Formula & Space group & Method & net magnetization [Bohr magnetons per atom] \\
\hline
Pd$_5$Mn$_2$Sb & I4/mmm, tetragonal & r²SCAN+rVV10 & 0.0 \\